compound & space group & case & theory & calculated bandgap [eV] \\
\hline
monoclinic Ga2Al3Sb2P3 & Cm & - & MS2 & 0.86 \\
Sr2PdAg & - & (110)-oriented film, ≈13 Å thick, Ag → Au substitution at the outermost Ag sites & DFT-PBEsol & 0.00 \\
Ta5Sb4 & I4/m & - & DFT-HSE06 & 0.00 \\
tetragonal TiVAl2 & I4/mmm & - & DFT-HSE06 & 0.00 \\
monoclinic Y4CuIn & P21/m & (010)-oriented surface, d_slab = 13.9 Å & DFT-PBEsol & 0.00 \\
TaCuZn2 & P4mm & - & vdW-DF-cx & 0.00 \\
HfNb2Se6 & C2/m & sheet, 2 layers & r2SCAN+D3(BJ) & 0.00 \\
NbCoNiAl & F-43m & - & DFT (LDA) & 0.00 \\